Q: What does DFT-r2SCAN give for the (013) surface of YPd4Cu6Au2 (Immm)?
A: The surface energy σ is 1.51 J m-2.